[r²SCAN] BaAg2SiSe2S2 in Fmm2: enthalpy of formation = -1.0 eV per atom
[CHGNet 0.3.0+D3(BJ) (machine-learned potential)] MgCdS2 in P3m1: V/N = 24 A^3/atom